Computed values

crystal; symmetry; case; method; result
CaSnSe2; Imma; start: r²SCAN; G0W0@r2SCAN; "least direct gap by G0W0 from r2SCAN 0.77 eV; excess of the least direct gap over the band gap by G0W0 from r2SCAN 0.01 eV"
ScClF2; Cmcm, #63; -; HSE06+D3; volume 17.0 Å³/atom
BaY4Ge5; Cmcm, #63; -; r²SCAN; "density 5.46 g/cm³; energy above competing phases 26 meV/atom; cohesive energy 4.69 eV/atom; states at Fermi level 0.42 per eV per atom"
Ba8Sr7Y9Al8O39N; Pm, #6; -; PBE0; energy of formation -3.12 eV/atom
LiSrAlN2; P21/c, #14; -; DD-RSH-CAM with spin-orbit coupling; calculated excess of the least direct gap over the band gap by DD-RSH-CAM 0.07 eV
T′-lanthanum cuprate (103) surface; -; -; r2SCAN+U+rVV10; surface energy 1.10 J/m2
NaSr4AuS4; Cmcm, #63; -; HSE06; calculated band gap 0.00 eV
Co8IrPt23; P4/mmm; -; r²SCAN; bulk modulus 247 GPa
SrSn2O3 (010) surface; Pcca, #54; -; r2SCAN+rVV10; surface energy 0.08 J/m2
FeGa (11-20) surface; R-3m, #166; -; r²SCAN; surface energy 1.38 J/m2
PtAlSi; P4/nmm, #129; -; r²SCAN; "density 8.48 g/cm³; cohesive energy 5.40 eV/atom; states at Fermi level 0.323 per eV per atom"
Mg2Pt5Ge; Pbam, #55; -; r²SCAN; volume 15.0 Å³/atom
Mg19GeSe6S14; I4/m; -; r2SCAN+rVV10; net moment 0.00 μB/atom
AuSb16F47; P1, #1; -; optB86b-vdW; net moment 0.00 μB/atom
Ti2CO (10-17) surface; R-3m, #166; -; r²SCAN; surface energy 1.81 J/m2
Ra3GaN3 (11-22) surface; P63/m, #176; -; r²SCAN; surface energy 0.47 J/m2